Simulation summary

rutile TiO2 (P42/mnm), Rh on Ti's site, charge 0, spin 1/2, about C2h symmetry, nucleus: O with 1 Rh at 1.95 Å and 2 Ti at 1.98 to 1.99 Å, 1.95 Å from the atom with the most spin, mean of 2 alike | r²SCAN on HSE06 geometries | ¹⁷O quadrupole coupling constant: -4.16 MHz | Voronoi spin population of the atom: 0.101 electrons